DFT results

## near-interface V_O–F defect in the o-Hf0.5Zr0.5O2(100)/a-SiO2 stack, 3.0 Å into the orthorhombic Hf0.5Zr0.5O2 from interface 1
HISS results
remark: one site in one model; shallow levels aren't counted
stable charge across the gap of orthorhombic Hf0.5Zr0.5O2: 1 e